Q: What does rev-vdW-DF2 give for the Co(CH2CCH2)(CO)2/Co(0001) adsorption system (remark: some starts fell apart, so it may be short-lived)?
A: The shortest bond between an Co atom of the adsorbate and an Co atom of the surface is 2.35 Å, the minimum adsorbate–surface C–Co distance is 1.87 Å, the longest Co-C bond length in the adsorbate is 2.30 Å, the longest intra-adsorbate C-C bond length is 1.46 Å, the r(Co–O) within the adsorbate is 1.97 Å and the longest C-O bond length in the adsorbate is 1.26 Å.

Task: estimate the rev-vdW-DF2 result for Co(CH3CH(CH2)NC(CH3)NCH(CH3)CH3) on the Al/Co-terminated CoAl(110) surface (remark: the program warned about an electronic state).
Answer: shortest bond between an Co atom of the adsorbate and an Co atom of the surface 2.16 Å, minimum adsorbate–surface Co–Al distance 2.55 Å, minimum adsorbate–surface C–Co distance 2.04 Å, minimum adsorbate–surface C–Al distance 2.48 Å, minimum adsorbate–surface H–Co distance 1.69 Å and minimum adsorbate–surface N–Al distance 1.95 Å

Q: What does rev-vdW-DF2 give for Co(iPr-dad)2 adsorbed on Co/Si-terminated CoSi(100) precovered with 20.5 Co per nm² (1.56 nm² cell, iPr-dad: 1,4-diisopropyl-1,4-diazabutadiene)?
A: The shortest bond between an Co atom of the adsorbate and an Co atom of the surface is 2.34 Å, the minimum adsorbate–surface N–Co distance is 1.93 Å, the minimum adsorbate–surface C–Co distance is 1.97 Å, the minimum adsorbate–surface H–Co distance is 1.74 Å, the longest intra-adsorbate C-C bond length is 1.54 Å and the longest C-N bond length in the adsorbate is 1.50 Å.